* Ti₂Al (P6̄2m), (101̄0)-oriented surface, 17.3 Å thick film: r2SCAN average nearest-neighbor distance ⟨d_NN⟩ 2.758 Å, slab thickness between the outermost nuclei 16.01 Å, shortest interatomic distance 2.710 Å